DFT results

HfO6RuSr2 (I4/m, tetragonal) | DFT (PBE) | formation energy per atom -2.55 eV per atom
corundum-type Ga2O3, (0001) face, 6.7 Å film | DFT-LDA | E_vac − E_CBM 4.40 eV [expt.: Ga2O3 (C2/m): electron affinity 4 eV (approximate)]